Simulation summary

compound	space group	system	functional	remark	result
TaSi2	P6222	Ta migration by the vacancy mechanism, self-diffusion, rich limits set by the pure elements or spontaneous vacancies, ignoring other compounds	r²SCAN	this method missed its lab check; diffusion in real samples may be far faster	activation energy of diffusion with equilibrium vacancies, Ta-rich 9.08 eV; activation energy of diffusion with equilibrium vacancies, Si-rich 7.70 eV
hexagonal Zr	#194	tantalum diffusion via vacancies, Zr-site substitutional–vacancy pair, vacancy also on the Zr site	RPBE on r2SCAN geometries	the same calculation in r2SCAN missed its lab check on differences between solutes	Ea for diffusion, equilibrium cv 2.90 eV; Q at fixed vacancy concentration 0.85 eV
cubic W	#229	silicon diffusion via vacancies, W-site substitutional–vacancy pair, vacancy also on the W site	PBEsol on r2SCAN geometries	the same calculation in r2SCAN missed its lab check on differences between solutes	Ea for diffusion, equilibrium cv 4.98 eV; Q at fixed vacancy concentration 1.57 eV
cubic NiAl	#221	gold diffusion via vacancies, Ni-site species + V_Ni pair, chemical-potential range cut off by elemental precipitation or spontaneous vacancies, stability against other compounds not imposed	RPBE on r2SCAN geometries	the same calculation in r2SCAN missed its lab check; an upper bound; diffusion in real samples may be far faster	activation energy of diffusion with equilibrium vacancies, Ni-rich 3.35 eV; activation energy of diffusion with equilibrium vacancies, Al-rich 2.31 eV
cubic TiC	#225	gold diffusion via vacancies, C-site species + V_C pair, chemical-potential range cut off by elemental precipitation or spontaneous vacancies, stability against other compounds not imposed	r²SCAN	this method missed its lab check; diffusion in real samples may be far faster	activation energy of diffusion with equilibrium vacancies, Ti-rich 3.09 eV; activation energy of diffusion with equilibrium vacancies, C-rich 3.88 eV